WMo5Ir4Pt2 in Pmm2, neutral W antisite on the Pt site (WPt) (site 1 of 2), 48-atom cell, from the pure elements; r²SCAN+D3(BJ); formation energy E_f: 1.56 eV
SrCu2Al3 in Cmcm, neutral Sr vacancy, 24-atom cell, from the pure elements; optPBE-vdW (remark: doubtful: it includes the strain energy of another functional's geometry); formation energy E_f: 2.09 eV
Cd4Hg3SeTe6 in P1, neutral Te vacancy (site 3 of 6), 28-atom cell, from the pure elements; r2SCAN meta-GGA; formation energy E_f: 1.76 eV
Hf3GeO8 in P2/m, neutral Hf vacancy (VHf) (site 2 of 2), 24-atom cell, from the pure elements; SevenNet-0 (machine-learned potential); formation energy E_f: 15.48 eV
CaSb2O4 in C2/m, neutral O vacancy (VO) (site 4 of 4), 28-atom cell, from the pure elements; r²SCAN+D3(BJ); formation energy E_f: 4.12 eV
VTe2H in R3m, neutral V vacancy, 28-atom cell, from the pure elements; rVV10 (remark: doubtful); formation energy E_f: 3.00 eV
Ag2P2O7 in C2/m, neutral O vacancy (VO) (site 3 of 3), 33-atom cell, from the pure elements; mBEEF (remark: doubtful: it includes the strain energy of another functional's geometry); formation energy E_f: 2.66 eV
CdHg5Se2Te4 in Cm, neutral Hg antisite on the Se site (HgSe) (next to 4 Hg), 36-atom cell, from the pure elements; HSE06 hybrid DFT (remark: doubtful: it includes the strain energy of another functional's geometry); formation energy E_f: 2.25 eV
PdAu3Ag5Sn3 in P3m1, neutral Pd vacancy (VPd), 48-atom cell, from the pure elements; GGA-PBEsol; formation energy E_f: 1.09 eV
Hf4AuZn3 in Pmm2, neutral Au self-interstitial (Au_i), 32-atom cell, from the pure elements; GGA-PBEsol (remark: doubtful: a label or description may not fit the structure that was computed); formation energy E_f: 0.69 eV
RbLaSiC4N8 in I-4, neutral Si antisite on the C site (SiC), 30-atom cell, from the pure elements; HSE06 hybrid DFT (remark: doubtful: it includes the strain energy of another functional's geometry); formation energy E_f: 0.96 eV
Nb2Ru2Au in P4/mbm, neutral Au vacancy, 30-atom cell, from the pure elements; r2SCAN meta-GGA; formation energy E_f: 2.23 eV
TaVPt14 in P4/mmm, neutral Pt vacancy (site 2 of 5), 32-atom cell, from the pure elements; r2SCAN meta-GGA; formation energy E_f: 0.62 eV
Nb10Ga3Sn3 in P1, neutral H interstitial (H_i), 32-atom cell, from the pure elements; optB88-vdW (remark: doubtful: it includes the strain energy of another functional's geometry); formation energy E_f: -0.30 eV
tavorite-type LiFeSO4F, neutral Li vacancy (VLi), 32-atom cell, from the pure elements; GGA-PBEsol; formation energy E_f: 2.20 eV
In5GaAl2As8 in Pm, neutral In vacancy (VIn) (site 1 of 5), 32-atom cell, from the pure elements; DFT-LDA (remark: doubtful: it includes the strain energy of another functional's geometry); formation energy E_f: 3.43 eV
In3Ga5P8 in Pmm2, neutral P vacancy (site 4 of 6), 32-atom cell, from the pure elements; WC (remark: doubtful: it includes the strain energy of another functional's geometry); formation energy E_f: 2.99 eV
RhZnSb in F-43m, neutral Sb vacancy (VSb), 24-atom cell, from the pure elements; HSE06 hybrid DFT (remark: doubtful: it includes the strain energy of another functional's geometry); formation energy E_f: 2.81 eV
Y5Hf3N8 in R-3m, neutral N vacancy (VN) (next to 3 Hf and 3 Y), 32-atom cell, from the pure elements; TM (remark: doubtful: it includes the strain energy of another functional's geometry); formation energy E_f: 4.19 eV
Ga2Al3As3Sb2 in Imm2, neutral Al antisite on the Ga site (AlGa) (next to 4 As), 30-atom cell, from the pure elements; HSE06 hybrid DFT (remark: doubtful: it includes the strain energy of another functional's geometry); formation energy E_f: -0.32 eV
Y3O in P6_322, neutral C interstitial (C_i), 24-atom cell, Y-rich; HSE06 hybrid DFT (remark: doubtful: it includes the strain energy of another functional's geometry); formation energy E_f: -0.54 eV
SrBiNO5 in P1, neutral O vacancy (VO) (site 6 of 6), 32-atom cell, from the pure elements; SevenNet-l3i5 (machine-learned potential); formation energy E_f: 1.20 eV
La4Ag2O in I4/mmm, neutral La vacancy (VLa) (next to 1 Ag and 1 O), 35-atom cell, from the pure elements; PET-MAD-S 1.6 (machine-learned potential); formation energy E_f: 1.94 eV
Sn3Te4 in R-3m, neutral Te self-interstitial (Te_i), 28-atom cell, Sn-rich; rVV10 (remark: doubtful); formation energy E_f: 0.88 eV
IrRh2CoO8 in Cmmm, neutral N interstitial (N_i), 24-atom cell, from the pure elements; r2SCAN meta-GGA (remark: doubtful: it includes the strain energy of another functional's geometry); formation energy E_f: 4.05 eV
Hf4ZrSe8Te2 in P3m1, neutral Se vacancy (VSe) (site 5 of 8), 45-atom cell, from the pure elements; r²SCAN+D3(BJ); formation energy E_f: 3.64 eV
BaMg4Ge3 in P4/mmm, neutral Ba self-interstitial (Ba_i), 32-atom cell, from the pure elements; HSE06 hybrid DFT (remark: doubtful: it includes the strain energy of another functional's geometry); formation energy E_f: 2.34 eV
Ti3InS6 in R-3, neutral Ti self-interstitial (Ti_i), 40-atom cell, from the pure elements; PET-MAD-S 1.6 (machine-learned potential); formation energy E_f: -0.46 eV
Heusler TiCu2In, neutral Cu antisite on the Ti site (CuTi), 32-atom cell, from the pure elements; PET-OMat-S (machine-learned potential); formation energy E_f: 0.92 eV
AcMnOTe2 in C2/m, neutral Ac self-interstitial (Ac_i), 30-atom cell, from the pure elements; r2SCAN meta-GGA (remark: not the ground state); formation energy E_f: 0.01 eV
ZrNbGe2Sb2 in P4mm, neutral C interstitial (C_i), 24-atom cell, from the pure elements; GGA-PBEsol; formation energy E_f: 2.42 eV
Zn4SnGeO8 in C2/m, neutral O vacancy (VO) (next to 1 Sn and 3 Zn), 28-atom cell, from the pure elements; MACE-MPA-0+D3(BJ) (machine-learned potential); formation energy E_f: 4.10 eV